First-principles data

With ωB97M-V/SMD//B3LYP-D4 with 12 explicit outer waters, we obtain for the complexation equilibrium [Zn(H2O)6]²⁺ + C2H4NO2⁻ ⇌ [Zn(C2H4NO2)(H2O)4]⁺ + 2 H2O in water (ligand, in any protonation state: acetohydroxamate) (remark: this method missed its lab check; the method's mean absolute error on like measurements is 1.8 log units) a binding constant expressed as log10 K at 25 °C of 7.5 and a standard Gibbs energy of reaction (ΔrG°) at 25 °C of -42.6 kJ mol⁻¹.

With r²SCAN-D4/SMD//B3LYP-D4 with 12 explicit outer waters, we obtain for the aqueous binding of C2H6O7P2²⁻ to [Sr(H2O)9]²⁺ yielding [Sr(C2H6O7P2)(H2O)5] + 4 H2O (ligand, in any protonation state: 1-hydroxyethane-1,1-diphosphonate) (remark: the same calculation in ωB97M-V/SMD missed its lab check; the method's mean absolute error on like measurements is 1.9 log units) a binding constant expressed as log10 K at 25 °C of 2.2.

Calculations on the complexation equilibrium [Ru(HO2)(H2O)5]²⁺ + HO2⁻ ⇌ [Ru(HO2)2(H2O)4]⁺ + H2O in water (ligand, in any protonation state: peroxide) with LC-ωPBE-D3(BJ)/SMD//B3LYP-D4 with no outer waters (remark: the same calculation in ωB97M-V/SMD missed its lab check; the method's mean absolute error on like measurements is 8.8 log units) yield a binding constant expressed as log10 K at 25 °C of 21.5.

Calculations on the complex formation equilibrium CH4N2S + [Ni(H2O)6]²⁺ ⇌ [Ni(CH4N2S)(H2O)5]²⁺ + H2O in aqueous medium (ligand, in any protonation state: thiourea) with r²SCAN-D4/SMD//B3LYP-D4 with no outer waters (remark: the same calculation in ωB97M-V/SMD missed its lab check; the method's mean absolute error on like measurements is 8.8 log units) yield a binding constant expressed as log10 K at 25 °C of 1.7.